Computed values

- TbB3O6 (Ibam): r²SCAN, quasi-harmonic to first order α_c (300 K, r²SCAN) 2.3 ppm/K